formula	space group	system	functional	remark	result
low-density non-crystalline InGaZnO4 (mass density 5.53 g/cm³)	-	O atom (bonded to 1 In and 3 Zn; 3.07 Å from the defect) at an O vacancy holding two H (charge 0; as two H on metals; the missing O was bonded to 2 In and 1 Zn; nearest metals In at 2.0 Å, Zn at 2.1 Å, In at 2.1 Å, Zn at 3.6 Å and Zn at 3.6 Å)	r2SCAN meta-GGA	such values missed their lab check; a learned potential made the glass; the sign means little, as η is near 1	quadrupole coupling C_Q of ¹⁷O -3.09 MHz; field-gradient asymmetry η 0.91
rearranged form of amorphous SiO2 with F	-	one impact of a neutral 25 eV Ar atom, incident along the normal, on a line that passes 0.81 Å from F at the top and 1.47 Å from Si 1.3 Å below the top, slab at 0 K	r2SCAN molecular dynamics	not checked against measurements; the total energy wasn't well conserved; one trajectory, not a mean; a learned potential made the glass	kinetic energy of the reflected Ar 0.74 eV; share of its energy that the reflected Ar keeps 3.0 %
amorphous HfO2 with 6.7 OH per nm²	-	reaction O-H* + Hf(MeCp)2Me2 → O-Hf(MeCp)2Me* + CH4 (Hf(MeCp)2Me2 = dimethylbis(methylcyclopentadienyl)hafnium) at a full inhibitor layer of acetic acid (bound by AcOH + OH* → C2H3O2* + H2O; 6.7 per nm²), less one molecule per cell,, 1.19 nm² cell, gas at 10 Pa	transition-state theory on r2SCAN+rVV10	not checked against measurements; a surface atom is drawn up, over an unknown barrier; an unconfirmed saddle; one patch of a glass that a learned potential made; with estimated vibrations	Arrhenius activation energy of the reaction from the adsorbed state (250 °C) 1.37 eV; log10 of the prefactor of the reaction from the adsorbed state in s⁻¹ (250 °C) 12.4; log10 of the rate constant of the reaction from the adsorbed state in s⁻¹ (250 °C) -0.7; log10 of the reverse rate constant in s⁻¹ (250 °C) -11.4; log10 of the reaction probability per collision (250 °C) -12.5
clean Ru(0001) surface	-	pentakis(dimethylamido)tantalum adsorbed on a full inhibitor layer of bis(dimethylamino)dimethylsilane (bound by SiMe2(NMe2)2 → SiC6H17N2* + ½ H2; 1.9 per nm²), less one molecule per cell,, surface cell area 1.57 nm²	optB88-vdW//r2SCAN+rVV10	not checked against measurements	molecular adsorption energy (negative if bound) -1.41 eV
diamond cubic Si	Fd-3m	C on Si's site next to interstitial C, charge 0, spin 1, about D2d symmetry, nucleus: Si with 4 Si at 2.34 to 2.36 Å, 3.95 Å from the atom with the most spin, mean of 4 alike	r2SCAN on HSE06 geometries	-	net spin on the atom (in its Voronoi cell) -0.001 electrons